Calculated properties

| Compound | Space group | System | Method | Remark | Result |
|---|---|---|---|---|---|
| interstitial H near the interface of orthorhombic HfO2(100) on amorphous SiO2 | - | 4.0 Å into the orthorhombic HfO2 from interface 2, bonded to 1 O at charge +1, bonded to 3 Hf at charge -1, Fermi level at the VBM of orthorhombic HfO2, against H2 molecules | HSE06 | one site in one model; the H stays a proton, with its electrons on the stack's own atoms; not checked against measurements | defect formation energy in charge state 0 2.50 eV |
| adsorbed CHCHCHCCHCH on Rh(100) | - | - | RPBE//rev-vdW-DF2 | the same calculation in rev-vdW-DF2 missed its lab check | E_f (vs. CH4(g), H2(g)) 7.05 eV |
| O vacancy near the interface of HfO2/SiO2 on Si(001) (model 2) | - | 2.8 Å into the amorphous SiO2 from interface 3, the second interface of SiO2 with HfO2, at a site bonded to 2 Si, Fermi level at the VBM of Si, against O2 molecules | HSE06 | one site in one model; not converged with the cell's size; not checked against measurements | defect formation energy in charge state +2 6.80 eV |
| an O vacancy near the interface of Al2O3 on As-terminated In0.5Ga0.5As(001) | - | 4.6 Å into the amorphous Al2O3 from interface 2, the lower As-terminated (001) face of In0.5Ga0.5As against Al2O3, at a site bonded to 3 Al, Fermi level at the VBM of In0.5Ga0.5As, against O2 molecules | r2SCAN | one site in one model; not checked against measurements | defect formation energy in charge state 0 6.60 eV |
| atomic O adsorbed on Mo(321) precovered with 7.8 O per nm² | - | 1.67 nm² cell | r2SCAN+rVV10//rev-vdW-DF2 | the same calculation in rev-vdW-DF2 missed its lab check on clean surfaces; the layer rearranges into a higher form than its reference, and a lower one may exist | E_f (vs. H2O(g), H2(g)) -1.53 eV |
| N on O's site near the interface of SiO2 on the polar faces of GaN | - | 2.6 Å into the amorphous SiO2 from interface 2, the N face, (000-1), of GaN against SiO2, at a site bonded to 2 Si, Fermi level at the VBM of GaN, against N2 molecules and O2 molecules | HSE06 | one site in one model; not checked against measurements | defect formation energy in charge state +1 3.76 eV; defect formation energy in charge state 0 5.03 eV; defect formation energy in charge state -1 7.17 eV |
| CH3CH(CH2)NC(CH2)NCH(CH3)CH3 adsorbate on a Ni/Si-terminated NiSi(010) slab (bulk axes b < a < c) | - | - | rev-vdW-DF2 | this method missed its lab check; the surface itself rearranges | E_form (ref. CH4(g), NH3(g), H2(g)) 4.63 eV |
| Al(CH3)F adsorbed on (110)-oriented, Al/Rh-terminated RhAl after prior adsorption of 6.9 Al(CH3) per nm² | - | supercell area of 1.01 nm² | optB88-vdW//rev-vdW-DF2 | the same calculation in rev-vdW-DF2 missed its lab check on clean surfaces; the layer rearranges into a higher form than its reference, and a lower one may exist; an adsorbed state may be short-lived | formation energy relative to Al(s), CH4(g), HF(g) and H2(g) -1.14 eV; ΔE_ads relative to the clean surface (positive = weaker adsorption) 1.55 eV |
| SiH3 adsorbed on Si-terminated IrSi(011) (axes b < a < c) precovered with 2.5 CH2CHCH2 per nm² | - | supercell area of 1.57 nm² | r2SCAN+rVV10//rev-vdW-DF2 | the same calculation in rev-vdW-DF2 missed its lab check on clean surfaces | E_f (vs. SiH4(g), H2(g)) -1.82 eV |
| O* on Si-terminated NbSi2(10-12) pre-covered with 13.7 Si nm⁻² | - | supercell area of 1.53 nm² | optB88-vdW//rev-vdW-DF2 | the same calculation in rev-vdW-DF2 missed its lab check on clean surfaces; the layer has a lower arrangement that the search missed | E_f (vs. H2O(g), H2(g)) -1.42 eV |
| nitrogen interstitial near the heterointerface of an amorphous HfO2 film on amorphous InGaZn4O7 | - | 0.6 Å into the amorphous HfO2 from interface 2, bonded to 3 O at charge +5, bonded to 1 Hf + 1 In + 1 O + 1 Zn at charge -1, Fermi level at the VBM of amorphous InGaZn4O7, against N2 molecules | HISS | one site in one model; includes a wider rearrangement of the stack; the defect moves or rebonds away from this site; not converged with the cell's size; not checked against measurements | defect formation energy in charge state -1 6.90 eV |
| COOH adsorbed on CH2CHCHCH2-precovered Ru(0001) with 2.0 CH2CHCHCH2 per nm² | - | supercell area of 1.02 nm² | r2SCAN+rVV10//rev-vdW-DF2 | the same calculation in rev-vdW-DF2 missed its lab check on clean surfaces | E_form (ref. H2O(g), CH4(g), H2(g)) 0.95 eV; ΔE_ads relative to the clean surface (positive = weaker adsorption) -0.16 eV |
| SiI3 adsorbate on the Si termination of hexagonal MoSi2(10-11) | - | - | rev-vdW-DF2 | this method missed its lab check; the surface itself rearranges; an adsorbate has partly split | E_form (ref. HI(g), SiH4(g), H2(g)) -3.62 eV |
| near-interfacial C_i defect in the Al2O3-on-4H-SiC(0001) structure | - | 1.7 Å into the amorphous Al2O3 from interface 2, the C face, (000-1), of 4H-SiC against Al2O3, bonded to 1 Al + 2 O at charge 0, bonded to 2 Al + 1 O at charge -4, Fermi level at the VBM of 4H-SiC, against graphite | HSE06 | one site in one model; includes a wider rearrangement of the stack; involves a charge that breaks a bond of the interface's own; the defect moves or rebonds away from this site; not converged with the cell's size; not checked against measurements | defect formation energy in charge state -2 4.56 eV; defect formation energy in charge state -3 7.77 eV; defect formation energy in charge state -4 9.80 eV |
| near-interface H interstitial in Si2N2O/Si(001) | - | 4.5 Å into the amorphous Si2N2O from interface 2, bonded to 1 N at charge +1, bonded to 1 N at charge -1, Fermi level at the VBM of Si, against H2 molecules | HSE06 | one site in one model; its rebonding leaves an atom further out short of a bond; the H stays a proton, with its electrons on the stack's own atoms; its depth differs with its charge; not checked against measurements | defect formation energy in charge state -1 1.98 eV |
| C substituting for Si close to the interface between SiO2 and 4H-SiC(11-20) | - | 2.1 Å into the amorphous SiO2 from interface 2, at a site bonded to 4 O, Fermi level at the VBM of 4H-SiC, against graphite and Si | HISS | one site in one model; not checked against measurements | defect formation energy in charge state +1 6.34 eV; defect formation energy in charge state 0 7.58 eV |
| chlorine interstitial defect in a-Ga-Zn-O, Ga/Zn = 1/2 | - | where at charge -1 it settles as chloride, Cl forming 2.30 Å and 2.38 Å bonds to Zn, Fermi level at the bottom of the conduction band, ½Cl2 as the reference state | HSE06 | a learned potential made the glass; not checked against measurements; one site in one model; may include the glass's own relaxation; includes a lasting rearrangement of the glass | formation energy in charge state -1 -1.69 eV |
| one F atom replacing one O atom in a-InGaZnO4 | - | in place of O that had bonds to Ga (1.90 Å), Zn (2.13 Å) and In (2.18 and 2.25 Å), n-type limit (EF at CBM), ½F2 and ½O2 reservoirs | DD-PBE0 | a learned potential made the glass; not checked against measurements; one site in one model | formation energy in charge state +1 -0.38 eV |
| Zn_Hf near the a-HfO2/a-In3GaZn2O8 interface | - | 2.0 Å into amorphous HfO2 from interface 1, site bonded to 8 O, EF at the VBM of amorphous In3GaZn2O8, vs hcp Zn and hcp Hf | HSE06 | one site in one model; includes a wider rearrangement of the stack; a hybrid's energy for a metal is a doubtful reference; not checked against measurements | defect formation energy in charge state 0 8.69 eV |
| surface-bound Ni(CH3C(CH2)CH3) on NiAl (100), Al-terminated | - | - | optB88-vdW//rev-vdW-DF2 | the same calculation in rev-vdW-DF2 missed its lab check | formation energy (reference species: Ni(s), CH4(g), H2(g)) 1.43 eV |
| Ti(CH3)Cl2 on the mixed silicon/titanium-terminated Ti5Si3 (0001) surface | - | - | optB88-vdW//rev-vdW-DF2 | the same calculation in rev-vdW-DF2 missed its lab check; the program warned about an electronic state | formation energy relative to Ti(s), CH4(g), HCl(g) and H2(g) -4.98 eV |
| AlHF on the mixed aluminum/ruthenium-terminated RuAl (110) surface | - | - | rev-vdW-DF2 | this method missed its lab check | formation energy from bulk Al and gaseous HF -3.52 eV |
| N_O near the a-Al2O3/a-In3GaZn2O8 interface | - | 2.4 Å into the amorphous In3GaZn2O8 from interface 1, at a site bonded to 2 Ga + 1 Zn, Fermi level at the VBM of amorphous In3GaZn2O8, against N2 molecules and O2 molecules | r2SCAN | one site in one model; includes a wider rearrangement of the stack; not checked against measurements | defect formation energy in charge state +4 0.89 eV; defect formation energy in charge state +2 2.81 eV |
| a Si vacancy near the interface of Si4O5N2 on Si(001) | - | 0.6 Å into the Si from interface 2, at a site bonded to 2 O + 2 Si, Fermi level at the VBM of Si, against Si | HISS | one site in one model; includes a wider rearrangement of the stack; its rebonding leaves an atom further out short of a bond; not checked against measurements | defect formation energy in charge state +2 3.68 eV |
| Mo((CH3)3CN)(N(CH3)2)2 adsorbed on Si-terminated Mo5Si3(110) | - | - | r2SCAN+rVV10//rev-vdW-DF2 | the same calculation in rev-vdW-DF2 missed its lab check | formation energy relative to Mo(s), CH4(g), NH3(g) and H2(g) 5.90 eV |
| O at an interstitial site near the interface between (001)-oriented bixbyite In2O3 and an amorphous Al2O3 overlayer | - | 7.5 Å into the bixbyite In2O3 from interface 1, bonded to 1 In + 2 O at charge +2, bonded to 4 In at charge -2, Fermi level at the VBM of bixbyite In2O3, against O2 molecules | r2SCAN | one site in one model; the defect moves or rebonds away from this site; its depth differs with its charge; not checked against measurements | defect formation energy in charge state -1 3.42 eV; defect formation energy in charge state -2 4.80 eV |
| AlH(CH3) adsorbed on Al/Sc-terminated Al3Sc(111) precovered with 8.6 Br per nm² | - | 1.16 nm² cell | rev-vdW-DF2 | this method missed its lab check on clean surfaces; an adsorbed state may be short-lived | formation energy from bulk Al and gaseous CH4 0.46 eV; ΔE_ads relative to the clean surface (positive = weaker adsorption) 0.78 eV |
| V_Ge near the interface of SiO2 on a strain-relaxed Si0.25Ge0.75(001) substrate | - | interface 2, 9.0 Å into the Si0.25Ge0.75, site coordinated by 3 Ge and 1 Si, Fermi level at the valence-band maximum of Si0.25Ge0.75, relative to Ge | r2SCAN | one site in one model; not checked against measurements | defect formation energy in charge state -4 5.22 eV |
| oxygen interstitial defect in a-In-Ga-O, In/Ga = 1/5 | - | at a site where it rests at charge 0 as a peroxide ion, with O bonded to Ga at 1.86 Å, Ga at 2.35 Å, and O bonded to Ga at 2.04 Å, Ga at 2.19 Å, In at 2.32 Å, Fermi level at the conduction band minimum, against ½O2 | HISS | a learned potential made the glass; not checked against measurements, and a related check on crystals missed; a single hole may be bound too weakly; one site in one model; includes a lasting rearrangement of the glass | formation energy in charge state -1 -0.48 eV |
| AlSc | Pm-3m | neutral Sc vacancy | PBEsol on r2SCAN geometries | not checked against measurements | E_form vs. elemental bulk Sc 1.28 eV |
| SiH2Cl adsorbed on (100)-oriented, Co/Si-terminated CoSi after prior adsorption of 4.3 PF3 per nm² | - | supercell area of 1.17 nm² | RPBE//rev-vdW-DF2 | the same calculation in rev-vdW-DF2 missed its lab check on clean surfaces | E_form (ref. SiH4(g), HCl(g), H2(g)) -0.51 eV; ΔE_ads relative to the clean surface (positive = weaker adsorption) 0.87 eV |
| adsorbed CHCHCCHCH on Ir(100) | - | - | r2SCAN+rVV10//rev-vdW-DF2 | the same calculation in rev-vdW-DF2 missed its lab check | E_f (vs. CH4(g), H2(g)) 3.28 eV |